{"formula": "Mg substituting for Si at the (011) twin boundary in C54 TiSi2", "case": "most stable site, one solute atom per 1.13 nm², with a the shortest axis and c the longest", "xc": "r²SCAN", "distance from the Mg solute to the nearest Si atom [Å]": 2.60, "distance from the Mg solute to the nearest Ti atom [Å]": 2.69, "atoms-in-molecules (AIM) charge of the Mg solute atom [e]": 1.52, "volume of the Voronoi polyhedron around the Mg solute [Å³]": 15.1}